Calculations on MgCdSe<sub>2</sub> in Cm, no. 8 with DFT (PBEsol) yield a density of 4.496 g/cm^3, a mean nearest-neighbor separation of 2.592 Å, a unit cell dimension a of 7.386 Å, a lattice parameter b of 4.267 Å, a c lattice constant of 6.906 Å and a ∠(a, c) of the conventional cell of 90.00 deg.